Formula & System & Method & Remark & Absolute value of the defect energy difference between the two domains [eV] \\
\hline
O interstitial at the 180° ferroelectric domain wall on (100) in Pca2₁-Hf$_{0.5}$Zr$_{0.5}$O$_{2}$ & with the tetragonal pattern reversed and the polar layers in register, cations ordered in planes that alternate along c, charge -2, defect at (0, 0, 0.5) of the non-polar parent's cell, one defect per 51 Å² of wall & LDA on r2SCAN+rVV10 geometries & not checked against measurements; uncorrected for its images' field, which can attract the wall & 0.006 \\